According to r²SCAN, Th₂Pd₂In [P4/mbm] has a K0 of 107 GPa.
At the r²SCAN level, Hf₂PtCu [P2₁/m] shows a K0 of 163 GPa.